Computed values

[N12] C2H8AtN (C2/m, #12): ⟨ε∞⟩ = 3.023, long-wavelength refractive index n∞ averaged over polarisation directions = 1.739
[DFT (PBEsol)] Bi2SiN2O2 (P-3m1, #164) (remark: doubtful): ⟨ε∞⟩ = 8.563, long-wavelength refractive index n∞ averaged over polarisation directions = 2.926
[DFT (PBEsol)] MgZn3O4 (Cm) (remark: doubtful): ⟨ε∞⟩ = 4.377, long-wavelength refractive index n∞ averaged over polarisation directions = 2.092
[DFT (PBEsol)] Al4GeSb2Se (I-42m, #121) (remark: doubtful): ⟨ε∞⟩ = 11.94, long-wavelength refractive index n∞ averaged over polarisation directions = 3.456